Simulation summary

Q: What does r2SCAN+rVV10 give for Al substituting for Hf paired with an O vacancy at the 180° domain wall on (010) in polar orthorhombic (Pca2₁) Hf0.5Zr0.5O2 (with the tetragonal pattern kept and the polar layers in register, cations ordered in planes that alternate along c, charge +1, defect at (0, 0, 0) and (-0.25, -0.25, -0.25) of the non-polar parent's cell, 3-fold O site, one defect per 53 Å² of wall)?
A: The d_min(Al) at the lowest-energy domain-wall site is 1.82 Å, the Al Bader charge at the energetically favored wall site is 2.58 e, the smallest Al bond length, lower-energy domain is 1.82 Å and the QTAIM (Bader) net charge of Al in its favored domain is 2.59 e.

Q: What does r2SCAN+rVV10 give for Al in place of Hf paired with a vacancy of O at the 180° domain wall on (100) in polar orthorhombic (Pca21) HfO2 (with the tetragonal pattern reversed and the polar layers in register, charge +1, defect at (0, 0, 0) and (-0.25, -0.25, 0.25) of the non-polar parent's cell, 3-fold O site, one defect per 51 Å² of wall)?
A: The d_min(Al) at the lowest-energy domain-wall site is 1.87 Å, the Al Bader charge at the energetically favored wall site is 2.59 e, the smallest Al bond length, lower-energy domain is 1.83 Å and the QTAIM (Bader) net charge of Al in its favored domain is 2.58 e.